Within GGA-PBEsol, the point defect Sc_Ta in double perovskite strontium aluminum tantalate in Fm-3m, #225 (1/4 substitution) (remark: doubtful: the moment doesn't fit the electron count, so bands are partly filled on this k-mesh) is found to have a net μ_spin per cell of 1.332 μ_B and a max. atomic spin moment ms of 0.096 μ_B.
The point defect Cd_Tl (site 1 of 2) in AcYTl2Se4 in P2/m, #10 (1/8 substitution) was studied in r²SCAN, where its net μ_spin per cell equals 1 μ_B and its max. atomic spin moment ms equals 0.432 μ_B.
Within r²SCAN, the neutral point defect N_i in CeFe4As12 in Im-3, #204 (simulation box of 34 atoms) is found to have a net μ_spin per cell of 1 μ_B and a max. atomic spin moment ms of 0.641 μ_B.
Within r²SCAN, the point defect Cu_Zn in CsAuZnTe2 in C2/m, #12 (1/6 substitution) is found to have a net μ_spin per cell of 1 μ_B and a max. atomic spin moment ms of 0.201 μ_B.
Within mBEEF, Bi substituting for Se in BeAg2GeSe4 in I-4 (1 in 16) is found to have a net μ_spin per cell of 1 μ_B and a max. atomic spin moment ms of 0.285 μ_B.
Within M06-SX, vanadium substituting for germanium in copper germanium telluride in Cm, #8 (1/5 substitution) is found to have a net μ_spin per cell of 1.97 μ_B and a max. atomic spin moment ms of 2.283 μ_B.
Within PBEsol+U+SOC, Gd substituting for In in zinc-blende InSb in F-43m (1 in 16) is found to have a net μ_spin per cell of 7.07 μ_B, a max. atomic spin moment ms of 6.902 μ_B and a largest magnitude of the atomic orbital moment μL of 0.010 μ_B.
The neutral point defect H_i in ordered Ga0.75Al0.25As0.5Sb0.5 in P1, #1 (simulation box of 32 atoms) was studied in HSE (remark: doubtful), where its net μ_spin per cell equals 0.000 μ_B and its max. atomic spin moment ms equals 0.000 μ_B.
The point defect Cu_Zn (site 3 of 4) in ordered Cd0.5Zn0.5S0.875Se0.125 in P3m1, #156 (1/12 substitution) was studied in r²SCAN (remark: doubtful: the moment doesn't fit the electron count, so bands are partly filled on this k-mesh), where its net μ_spin per cell equals 0.770 μ_B and its max. atomic spin moment ms equals 0.359 μ_B.
The point defect Mg_Bi in Bi2Ge3O9 in P6_3/m, #176 (1/4 substitution) was studied in LDA (remark: doubtful: the moment doesn't fit the electron count, so bands are partly filled on this k-mesh), where its net μ_spin per cell equals 0.652 μ_B and its max. atomic spin moment ms equals 0.109 μ_B.
Within AM05, the point defect H_O in cubic yttria (1/24 substitution) is found to have a net μ_spin per cell of 1 μ_B and a max. atomic spin moment ms of 0.229 μ_B.
Within LDA, the point defect As_Ge (site 4 of 5) in SnGe5 in P6_3mc, #186 (1/40 substitution) (remark: doubtful) is found to have a net μ_spin per cell of 0.314 μ_B and a max. atomic spin moment ms of 0.032 μ_B.
Within GGA-PBEsol, P substituting for O (next to 2 Mg) in MgAc2O4 in I4/mmm (1 in 20) is found to have a net μ_spin per cell of 1 μ_B and a max. atomic spin moment ms of 0.357 μ_B.
The point defect N_O (site 1 of 4) in ordered Mg0.25Zn0.75O in Pmc2_1, #26 (with 6.25% nitrogen) was studied in GGA-PBEsol, where its net μ_spin per cell equals 1.001 μ_B and its max. atomic spin moment ms equals 0.406 μ_B.
The point defect Sc_Zn in monoclinic zinc tungstate (1/4 substitution) was studied in r²SCAN, where its net μ_spin per cell equals 1 μ_B and its max. atomic spin moment ms equals 0.199 μ_B.
The point defect Bi_Ca in CsCaHF2 in P4/mmm, #123 (1/6 substitution) was studied in r²SCAN, where its net μ_spin per cell equals 1 μ_B.
Within HSE, Sr substituting for Rb (site 2 of 2) in CsRb4I5 in R-3m (1 in 12) (remark: doubtful) is found to have a net μ_spin per cell of 0.500 μ_B and a max. atomic spin moment ms of 0.031 μ_B.
The point defect Mg_In (site 2 of 2) in ordered In0.4Al0.6P0.2As0.8 in R3m, #160 (1/8 substitution) was studied in r2SCAN+D3(BJ) (remark: doubtful: the moment doesn't fit the electron count, so bands are partly filled on this k-mesh), where its net μ_spin per cell equals 0.556 μ_B and its max. atomic spin moment ms equals 0.060 μ_B.
Al substituting for C in K2MgC2O6 in R-3m (1 in 8) was studied in r2SCAN+D3(BJ) (remark: doubtful: the moment doesn't fit the electron count, so bands are partly filled on this k-mesh), where its net μ_spin per cell equals 0.794 μ_B and its max. atomic spin moment ms equals 0.143 μ_B.
The neutral point defect V_Br (1-fold site) in niobium oxytribromide in P-42_1m, #113 (simulation box of 40 atoms) was studied in TASK, where its net μ_spin per cell equals 0.997 μ_B and its max. atomic spin moment ms equals 0.524 μ_B.
I substituting for Te (next to 1 Cd and 3 Mg) in Mg3Cd3S4Te2 in P3m1 (1 in 8) was studied in GGA-PBEsol (remark: doubtful), where its net μ_spin per cell equals 0.399 μ_B and its max. atomic spin moment ms equals 0.014 μ_B.
Within GGA-PBEsol, O substituting for F in Rb2OsF2Br4 in C2/m (1 in 8) is found to have a net μ_spin per cell of 7 μ_B and a max. atomic spin moment ms of 1.065 μ_B.
The point defect Co_Be in wurtzite beryllium oxide (1/36 substitution) was studied in mBEEF, where its net μ_spin per cell equals 3.001 μ_B and its max. atomic spin moment ms equals 2.556 μ_B.
Within r2SCAN+D3(BJ), the neutral point defect Cl_i in Cs2RhF4Cl2 in I4/mmm, #139 (simulation box of 36 atoms) is found to have a net μ_spin per cell of 3 μ_B and a max. atomic spin moment ms of 0.635 μ_B.